| formula | space group | theory | result |
|---|---|---|---|
| hexagonal InK₆O₄ | P6₃mc, no. 186 | DFT-r2SCAN | DOS(E_F) 0.085 per eV per atom |
| tetragonal CaGa₄V₂ | I4/mmm, no. 139 | DFT-r2SCAN | formation energy per atom -0.4 eV/atom |
| rhombohedral F₆NiPt | R3̄, no. 148 | r2SCAN+U | energy separation between the spin-up and spin-down valence band maxima 0.06 eV; spin splitting between the conduction band edges 0.01 eV |
| tetragonal CrIn₂MgRh₄ | P4/mmm, no. 123 | DFT-r2SCAN | electric field gradient V_zz at Mg -0.08 ×10²¹ V/m²; asymmetry parameter of the electric field gradient at Mg 0.70; absolute value of eQV_zz/h at the magnesium nucleus 0.362 MHz; highest-frequency Mg NQR line 0.101 MHz; electric field gradient V_zz at Cr 0.42 ×10²¹ V/m²; asymmetry parameter of the electric field gradient at Cr 0.95 |
| hexagonal PdSc₆Sn₂ | P6̄2m, no. 189 | DFT-r2SCAN | net magnetization 0.4 μB/atom |
| monoclinic CaCl₈Pu₂ | C2/m, no. 12 | r2SCAN+rVV10 | atomic volume 26 Å^3/atom |
| monoclinic Br₄LiY | P2/m, no. 10 | r2SCAN+rVV10 shifted to the HSE06 gap | direct absorption edge (α = 1 μm⁻¹) 5.11 eV; calculated absorption onset relative to the band gap 1.00 eV; direct absorption edge (α = 10 μm⁻¹) 5.37 eV; direct-transition absorption coefficient α(589 nm) 0.00 per μm; η_max of an ideal 0.5 μm thick solar cell (direct transitions only) 0.0 % |
| tetragonal MoRu₂Zn | P4/mmm, no. 123 | DFT-r2SCAN | per-atom electron population of the occupied Mo(4d) states 5.0; occupied Mo 4d band center relative to the Fermi level -3.64 eV; per-atom electron population of the occupied Ru(4d) states 7.4; occupied Ru 4d band center relative to the Fermi level -2.85 eV; per-atom electron population of the occupied Zn(3d) states 10; occupied Zn 3d band center relative to the Fermi level -7.25 eV |
| hexagonal Fe₆Sn₆Tm | P6/mmm, no. 191 | DFT-r2SCAN | electric field gradient V_zz at Fe 3.29 ×10²¹ V/m²; asymmetry parameter of the electric field gradient at Fe 0.73 |
| Sc5GeTe5 | C2/m | r2SCAN+rVV10 | density of states at the Fermi energy including spin-orbit interaction 0.27 per eV per atom |
| tetragonal Al₂PdPtSr | P4/nmm, no. 129 | DFT-r2SCAN | interband contribution to ε_2 at 3 eV 4.3; interband contribution to ε_2 at 5 eV 4.3 |
| tetragonal Ag₁₂Sn₃Zn | P4/mmm, no. 123 | DFT-r2SCAN | density of states at the Fermi energy including spin-orbit interaction 0.30 per eV per atom |